{"compound": "Tl₂CuAgS₄", "space_group": "I-42m", "system": "under biaxial strain of +3.6% in the (001) plane", "method": "PET-MAD-S 1.6 (machine-learned potential)", "V/N [Å³ per atom]": 24}
{"compound": "MnPt5", "space_group": "Cmmm", "system": "+1% biaxial strain in the (010) plane", "method": "PBEsol", "V/N [Å³ per atom]": 15}